Computed values

## (111)-oriented vacancy-ordered double perovskite rubidium hexachlorotellurate surface, 18.3 Å film
DFT (r2SCAN) results
surface formation energy: 0.1 J m⁻²

## demicheleite-(I) (bismuth sulfoiodide), neutral vacant Bi site (VBi), 24-atom cell
DFT (PBEsol) results
total spin moment per cell: 0.999 Bohr magnetons
max. atomic spin moment ms: 0.158 Bohr magnetons

## WSTe (R3m), two-dimensional crystal, 1 layer
rev-vdW-DF2 results
cleavage energy: 0.5 J m⁻²

## AlInO3 (Imma)
SevenNet-l3i5+D3(BJ) (machine-learned potential) results
bulk modulus K: 182 GPa